Simulation summary

We ran HSE06 on (Si2O)≡Si• + H near the interface of Al2O3/SiO2 on Si(001) (0.6 Å beneath the top (001) surface of Si in contact with SiO2, interface 1) (remark: one site in one model; a lower structure may be missing; this method missed its lab check) and found that its binding energy referenced to interstitial hydrogen 6.5 Å inside the silicon (positive when bound, Fermi level at the silicon valence band edge) is 2.01 eV, its energy gained on trapping H from an interstitial site 6.5 Å deep in the Si with E_F at Si midgap is 2.78 eV and its binding energy with respect to the hydrogen interstitial 6.5 Å deep in the silicon (positive when bound) for a Fermi level at the silicon conduction band edge is 2.59 eV.